Calculated properties

Task: estimate the BEEF-vdW result for Fr2AgAu5S4 in P-1.
Answer: cell volume per atom 34.7 Å^3/atom

Q: What does r2SCAN-L give for CaAl2As2 in R-3m?
A: The formation energy from the elements is -0.80 eV/atom.